Computed values

Compound; Space group; Functional; PDOS(EF) of yttrium 4d orbitals per eV per atom of Y; PDOS(EF) of zirconium 4d orbitals per eV per atom of Zr; PDOS(EF) of copper 3d orbitals per eV per atom of Cu
YZr2Cu; Immm, #71; r²SCAN; 0.68; 1.06; 0.15